DFT results

At the DFT-PBEsol level, Rh4MnNiSe12 in P-1 shows an avg. distance from Mn to its 6 NNs of 2.374 angstrom.

According to DFT-PBEsol, CoMn2S4 in C2/m (remark: not the ground state) has an avg. distance from Mn to its 6 NNs of 2.290 angstrom.